Calculated properties

At the RPBE on r2SCAN geometries level, zinc on the carbon site (Zn_C) in ZrC (#225) (remark: not checked against measurements) shows a dissolution energy of Zn with bulk Zn and diamond as reference states of 3.06 eV.
At the HSE06 on r2SCAN+rVV10 geometries level, vacancy-compensated Sc-doped Pca2₁ HfO₂, Sc on 6.25% of cation sites and vacancies on 1.56% of O sites (film orientation (111), biaxial strain 0%, one Hf₃₀Sc₂O₆₃ SQS, switching path: uniform, via Pbcm, oxygen through the cation planes) (remark: not checked against measurements) shows an activation barrier for ferroelectric switching of 193.3 meV per formula unit.
According to r²SCAN, an extra Ti atom in organosilicate glass (SiCOH) with one methyl group to each Si (charge +1, mean over cells) (remark: the glass is a bond-switching model) has a Bader atomic charge of Ti at the migration starting point of 1.78 e, a M_tot (initial state of migration) of 1 μB, a d_min(Ti–X), X = any atom, migration initial state of 1.72 Å and a strain energy of the glass in the initial state of migration of 5.87 eV.
At the rev-vdW-DF2 level, atomic Si adsorbed on Si-terminated tetragonal WSi2(112) precovered with 12.1 O per nm² (surface cell area 1.24 nm²) (remark: this method missed its lab check on clean surfaces; the surface itself rearranges; the layer rearranges into a higher form than its reference, and a lower one may exist; may include a further rebuilding of the surface) shows a formation energy ΔE_f with respect to gaseous SiH₄ and H₂ of 0.32 eV and a change in adsorption energy relative to the clean surface (positive = weaker binding) of 0.48 eV.
At the HSE06 (partly with r2SCAN force constants) + T-matrix level, gold on the magnesium site (Au_Mg) in rock-salt MgO (in the q = -1 charge state) (remark: not checked against measurements; the defect's scattering is probably a little low; a charged defect's resonance can depend on the cell's size) shows a lowest resonance frequency in phonon scattering from the phase shifts, including broad resonances of 1.8 THz.
At the rev-vdW-DF2 level, the band of the rock of CH2 bonded to C and two Rh (one mode per cell) at the reacting site before the step Et* + H* → C2H6 (earlier: C2H6 dissociates at a bond to H) on bare Rh(111) (1.0 nm² cell) (remark: such values missed their lab check in r2SCAN+rVV10) shows a harm. freq. of 551 cm^-1.
According to B3LYP-D4/C-PCM with 12 explicit outer waters, the triply charged cation [Ni(NH₃)₄(H₂O)₂]³⁺ in water (octahedral structure, 2S + 1 = 2) has an average Ni–N(NH₃) bond distance of 1.952 Å, a d_avg(Ni–OH₂) of 2.189 Å, a number of hydrogen bonds donated to outer-sphere water molecules of 12 and a number of solute–outer water hydrogen bonds with the solute as acceptor of 2.
According to PBEsol on HSE06 geometries, a complex of germanium on the gallium site and a native oxygen interstitial (Ge_Ga–Oᵢ) in monoclinic Ga₂O₃ (charge 0, spin 1/2, on the Ga site with 4 O at a mean 1.84 Å, about C1 symmetry, nucleus: Ga with 6 O at 1.94 to 2.10 Å, 2.9 Å from the atom with the most spin) (remark: this charge is never the stable one; the isotropic part lacks core polarization) has a Fermi contact term for ⁶⁹Ga of -23.5 MHz and a ⁶⁹Ga anisotropic hyperfine parameter b (A∥ = a + 2b) of -0.47 MHz.